Compound  Symmetry  Theory  Formation energy [eV/atom]
Ge₁₁Sn₅  P3m1, #156  PET-MAD-S 1.6 (machine-learned potential)  0.1